DFT results

Task: estimate the optB88-vdW//rev-vdW-DF2 result for the reaction ScCp2* + AlH3Cl* → ScHCp2* + AlH2Cl* on Al/Sc-terminated Al3Sc(111) (remark: the same calculation in rev-vdW-DF2 missed its lab check; only an estimate, as no saddle converged).
Answer: energy barrier measured from the isolated adsorbed reactants 0.14 eV

Task: estimate the rev-vdW-DF2 result for Cl abstraction from SiCl<sub>2</sub>OCH(CH<sub>2</sub>N(CH<sub>3</sub>)<sub>2</sub>)(CH<sub>3</sub>)* by the Si-terminated NiSi<sub>2</sub>(111) surface to give SiClOCH(CH<sub>2</sub>N(CH<sub>3</sub>)<sub>2</sub>)(CH<sub>3</sub>)* and Cl* (remark: not checked against measurements).
Answer: reaction energy at infinite separation of the adsorbed species 0.26 eV

Task: estimate the LC-ωPBE-D3(BJ)/SMD//B3LYP-D4 result for acid hydrolysis of the Si–O bond in the low-k organosilicate cluster model Si(CH<sub>3</sub>)<sub>2</sub>(OH)-OSiH<sub>3</sub> by aqueous H<sub>3</sub>O⁺ (3 further explicit waters, etchant at 1 mol/L, associative path) (remark: this method missed its lab check; probably too high, as the hydronium must stay beside the bond).
Answer: Gibbs free energy of activation ΔG‡ at 25 °C for the greatest climb from the reactants or any previously reached minimum 105.2 kJ mol⁻¹ and log10(k<sub>Eyring</sub>/s⁻¹) per bond at 25 °C with 1 mol/L etchant -5.6

Q: What does transition-state theory on optB88-vdW//r2SCAN+rVV10 give for the reaction [C6H6N]* + HfCl4 → Cl* + [C6H6N]HfCl3 at a full inhibitor layer of aniline (bound by aniline + OH* → C6H6N* + H2O; 4.3 per nm²), less one molecule per cell, on amorphous InGaZnO<sub>4</sub> surface with an OH density of 6.9 nm⁻² (1.16 nm² cell, gas at 10 Pa) (remark: not checked against measurements; from a constrained structure, not a true saddle; one patch of a glass that a learned potential made; the slab has a lower form; with estimated vibrations)?
A: The Arrhenius activation energy of the reaction from the adsorbed state at 250 °C is 0.99 eV, the log10 of the surface reaction rate constant relative to the adsorbed state, k in s⁻¹, T = 250 °C is 3.6, the log10(k_−1/s⁻¹) for the reverse step at 250 °C is 10.6 and the log10 of the reactive sticking probability at 250 °C is -4.6.

Task: estimate the PBE0-D3(BJ)//ωB97X-D3(BJ) result for the reactant complex of the gas-phase protolysis WCl5 + HCOOH → W(HCOO)Cl4 + HCl (doublet) (remark: not checked against measurements; strong spin-orbit coupling is left out).
Answer: ΔH(298 K) relative to separated reactants -82.0 kJ mol⁻¹

Q: What does HISS + transition-state theory with a kT/h prefactor give for an O vacancy near the interface between amorphous Al<sub>2</sub>O<sub>3</sub> and bixbyite In<sub>2</sub>O<sub>3</sub>(001), Al<sub>2</sub>O<sub>3</sub> on top (5.2 Å into the amorphous Al2O3 from interface 1, total charge +1, reaction: H in the O vacancy → the vacancy + H on a nearby anion) (remark: one path at one site in one model; may include a change elsewhere in the stack; not checked against measurements)?
A: The log10 of the zero-point-energy-corrected forward reaction frequency in Hz (s⁻¹) at 125 °C is -18.9 and the log10 of the zero-point-energy-corrected forward reaction frequency in Hz (s⁻¹) at 400 °C is -5.6.

Task: estimate the B2GP-PLYP-D3(BJ)//ωB97X-D3(BJ) result for gaseous C(OH)2 (name: dihydroxocarbon) (remark: not checked against measurements).
Answer: vertical ionization energy 9.71 eV, adiabatic IP 8.90 eV, EA (adiabatic, anion made up of loosely associated fragments) 1.65 eV and E(neutral) − E(anion) at the optimised anion geometry (weakly bound fragments) 1.14 eV

Task: estimate the r2SCAN with HSE06 band edges result for a substitutional Ru impurity at the Al site (RuAl) in ordered In<sub>0.125</sub>Al<sub>0.875</sub>N (Cm) (an ordered alloy, on the 4b site with 4 N neighbours at a mean 1.90 Å).
Answer: zero-phonon line (ZPL) for hole capture at q = 0 2.61 eV, Franck-Condon shift d<sub>FC</sub> for capture of a hole by a center of charge 0 0.68 eV, mean phonon energy ħω for hole capture at q = 0 75 meV, lower bound on the HR factor for hole capture at charge 0 9.1, classical hole capture barrier (q = 0) 1.36 eV and FWHM at 300 K of the luminescence from hole capture by a centre of charge 0 0.56 eV